Computed values

crystal	symmetry	case	functional	remark	result
In6PAs2Sb3	P3m1	Si_As (site 2 of 2), 1 out of 6	r2SCAN+SOC	-	calculated energy gap between occupied and unoccupied states 0.000 eV
stannite SnCdCu2S4	-	-	HSE06 hybrid DFT	-	calculated energy gap between occupied and unoccupied states 1.189 eV
Ge6Si9Sb	C2/m	far pair	DFT (PBEsol)	-	calculated energy gap between occupied and unoccupied states 0.000 eV
Hf2Sn2S5Se3	P3m1	I substituting for S (site 4 of 5), 1 in 15	HSE06+D3(BJ)	-	calculated energy gap between occupied and unoccupied states 0.000 eV
Sn2Si5CGe6	P1	neutral Si_Sn (site 2 of 2), 28-site supercell	HSE06 hybrid DFT	-	calculated energy gap between occupied and unoccupied states 0.125 eV
GaCsBr4	Pnma	neutral V_Ga, 24-site supercell	DD-RSH-CAM	-	calculated energy gap between occupied and unoccupied states 3.685 eV; net spin magnetic moment per cell 1 μB; maximum site-projected spin moment 0.379 μB
AgLaO	P4/nmm	Au_Ag, 1 out of 8	HSE06 hybrid DFT	-	calculated energy gap between occupied and unoccupied states 0.000 eV
NaC2O2	P21/c	N_O (4-fold site), 6.25% N-doped	PBEsol+D3	-	calculated energy gap between occupied and unoccupied states 0.628 eV
Cs3PS3	R3m	neutral S vacancy, 28-atom cell	DFT-LDA	-	calculated energy gap between occupied and unoccupied states 0.857 eV
palmierite-type Nb2Ba3O8	-	Rh_Nb, 1 out of 4	HSE12	-	calculated energy gap between occupied and unoccupied states 3.158 eV
ordered Ta0.5Nb0.5As0.5P0.5	Cc	neutral V_Nb (site 1 of 2), 32-site supercell	HSE06 hybrid DFT	-	calculated energy gap between occupied and unoccupied states 0.000 eV
InLaSr	P63/mmc	neutral In_Sr, 36-site supercell	PBEsol+D3(BJ)	-	calculated energy gap between occupied and unoccupied states 0.000 eV
Ga7P3As3Sb	Imm2	Si_Ga (site 7 of 7), 1 out of 14	SG4	-	calculated energy gap between occupied and unoccupied states 0.000 eV
As2Se3	C2/m	Re_As (6-fold site), 1 out of 12	r2SCAN+rVV10	-	calculated energy gap between occupied and unoccupied states 0.000 eV
Cu3N	Pm-3m	Ti_Cu, 1 out of 24	HSE06 hybrid DFT	doubtful: the moment doesn't fit the electron count, so bands are partly filled on this k-mesh	calculated energy gap between occupied and unoccupied states 0.000 eV; net spin magnetic moment per cell 2 μB; maximum site-projected spin moment 1.081 μB
SnMn2MgO6	R3	-	HISS	-	calculated energy gap between occupied and unoccupied states 1.784 eV; maximum site-projected spin moment 4.291 μB
Sn3SeTe2	P-3m1	-	WC	-	calculated energy gap between occupied and unoccupied states 0.000 eV
Ga4P3Sb	P3m1	neutral P interstitial, 32-atom cell	PBEsol+D3(BJ)	-	calculated energy gap between occupied and unoccupied states 0.000 eV
Ge11Si5	Cm	In substituting for Ge (site 8 of 11), 1 in 33	GFN1-xTB (tight binding)	-	calculated energy gap between occupied and unoccupied states 0.000 eV
ordered InP0.5As0.25Sb0.25	Pm	neutral V_P (site 4 of 4), 32-site supercell	r2SCAN meta-GGA	-	calculated energy gap between occupied and unoccupied states 0.000 eV
c-TiS2	-	Si_Ti, 1 out of 16	r2SCAN meta-GGA	-	calculated energy gap between occupied and unoccupied states 0.000 eV
Ba2CuSi2O7	P-421m	S substituting for O (site 1 of 3), 1 in 28	r2SCANh	-	calculated energy gap between occupied and unoccupied states 2.573 eV; net spin magnetic moment per cell 4 μB; maximum site-projected spin moment 0.747 μB
ScYN2	P-3m1	C_N (next to 6 Y), 1 out of 24	MS1	doubtful: the moment doesn't fit the electron count, so bands are partly filled on this k-mesh	calculated energy gap between occupied and unoccupied states 0.000 eV
Al2In5As4Sb3	Cm	neutral V_Sb (next to 1 Al and 3 In), 28-site supercell	r2SCAN+SOC	-	calculated energy gap between occupied and unoccupied states 0.000 eV